DFT results

Crystal & Space group & System & Theory & Remark & Result \\
\hline
2×1 reconstructed Si0.5Ge0.5(100) surface, each dimer atom bearing one H, with O added at a density of 0.8 per square nanometre & - & recoil ejection of SiHO from the surface, kick along the outward normal to the group SiHO as a whole with ligands that it shared with its neighbours, which has 1 Si-Si, 1 Si-Ge and 1 O-Si bonds to the surface and whose Si lies 1.38 Å below the highest atom, 1.22 nm² cell at 0 K & RPBE on r2SCAN geometries & not checked against measurements & E_removal (neutral SiHO to infinite separation, unrelaxed) 6.24 eV \\
an O vacancy near the interface of amorphous ZrO2 on amorphous Al2O3 & - & 1.9 Å into the amorphous Al2O3 from interface 1, at a site bonded to 3 Al & HSE & one site in one model; a metastable level; includes a wider rearrangement of the stack; not converged with the cell's size; this method missed its lab check & (+1/0) charge transition level above the a-ZrO2 VBM 2.98 eV; Ec − E(+1/0), amorphous ZrO2 2.09 eV; (+1/0) charge transition level above the a-Al2O3 VBM 2.96 eV; Ec − E(+1/0), amorphous Al2O3 2.48 eV \\
W interstitial in hydrogenated amorphous silicon carbonitride (a-SiCN:H, 39 at.% H) & - & charge 0, mean over cells & r2SCAN+rVV10 on r2SCAN geometries & not checked against measurements; the glass is a bond-switching model; charge or spin leaves the guest in some cells; an electronic state is unsure; a saddle is unconfirmed; a lower path may be missing & energy barrier to migrate 10 Å from the most stable site 6.64 eV \\
wurtzite AlN & P63mc & Co on Al's site, charge -2, spin 1, about C1 symmetry, nucleus: Al with 4 N at 1.81 to 1.92 Å, 3.02 Å from the atom with the most spin & HSE & the isotropic part lacks core polarization & isotropic hyperfine parameter a for ²⁷Al 4.01 MHz; ²⁷Al dipolar hyperfine coupling b (A∥ = a_iso + 2b) 0.71 MHz \\
[TiF2(OH)(H2O)3](aq) & - & octahedral, doublet & ωB97M-V/SMD//B3LYP-D4 with 12 explicit outer waters & - & combined IAO charge of all outer-sphere H2O molecules 0.09 e \\
acetic acid attack in water that cleaves the Ga–As bond of a Ga(OH)2(H2O)-AsH2 cluster used to model GaAs & - & 3 further explicit waters, etchant at 1 mol/L, a path on which the metal first binds the new group & r2SCAN-D4/SMD//B3LYP-D4 & this method missed its lab check; in ωB97M-V/SMD it lies below a neighboring minimum, so is no barrier from that side; includes the metal's uptake of water; the metal may hold too few waters & G(TS1) − G(separated reactants) for Ga–O bond formation with H transfer at 25 °C -20.8 kJ mol⁻¹ \\
a-GaZnO (Ga:Zn = 2:1) & - & Ga atom (bonded to 4 O; 3.66 Å from the defect) at an O vacancy (charge 0; the missing O was bonded to 2 Ga and 1 Zn; nearest metals Ga at 1.2 Å, Ga at 1.5 Å, Zn at 2.7 Å, Ga at 3.5 Å and Zn at 3.6 Å) & LAK on r2SCAN geometries & such values missed their lab check; a learned potential made the glass; includes a lasting rearrangement of the glass & ⁷¹Ga quadrupolar coupling constant C_Q -12.6 MHz \\
α-cristobalite SiO2(101) with 4.9 F per nm² & - & ligand transfer F* + CCl4 → Cl* + CFCl3, which hands Cl to a top Si atom (originally bonded to 3 O and 1 F), 1.63 nm² cell & r2SCAN+rVV10 & - & r(Cl–Si) for the newly formed bond, product 2.01 Å \\